Simulation summary

With r²SCAN+rVV10, we obtain for C11H8O4 (#2) an elastic stiffness constant C45 of 8.1 GPa, an elastic stiffness constant C46 of 2.8 GPa and an elastic stiffness constant C56 of 1.0 GPa. With r2SCAN, we obtain for AuPd3Zr8 (#123) an elastic stiffness constant C11 of 208 GPa, an elastic stiffness constant C12 of 80.9 GPa, an elastic stiffness constant C13 of 110 GPa, an elastic stiffness constant C33 of 151 GPa, an elastic stiffness constant C44 of 65.5 GPa and an elastic stiffness constant C66 of 43.3 GPa. With r²SCAN+U, we obtain for Mn3NiO16P4 (#6) an elastic stiffness constant C46 of -0.9 GPa. Calculations on Sc3Ga3Al (C2/m) with r2SCAN yield an elastic stiffness constant C46 of -1.7 GPa. Calculations on BaCa3Al8 (R3m) with r2SCAN yield an elastic stiffness constant C11 of 107 GPa, an elastic stiffness constant C12 of 29.6 GPa, an elastic stiffness constant C13 of 27.9 GPa, an elastic stiffness constant C33 of 105 GPa, an elastic stiffness constant C44 of 36.4 GPa and an elastic stiffness constant C14 of -2.2 GPa. With r2SCAN, we obtain for Ga4Ir5Sr2 (#69) an elastic stiffness constant C44 of 55.9 GPa, an elastic stiffness constant C55 of 70.7 GPa and an elastic stiffness constant C66 of 50.2 GPa. With r2SCAN, we obtain for EuGe3Rh (#107) an elastic stiffness constant C11 of 157 GPa, an elastic stiffness constant C12 of 55.5 GPa, an elastic stiffness constant C13 of 70.0 GPa, an elastic stiffness constant C33 of 161 GPa, an elastic stiffness constant C44 of 40.8 GPa and an elastic stiffness constant C66 of 41.7 GPa. With r2SCAN, we obtain for Ga2SbY (#123) an elastic stiffness constant C11 of 105 GPa, an elastic stiffness constant C12 of 55.1 GPa, an elastic stiffness constant C13 of 43.8 GPa, an elastic stiffness constant C33 of 103 GPa, an elastic stiffness constant C44 of 43.8 GPa and an elastic stiffness constant C66 of 31.9 GPa.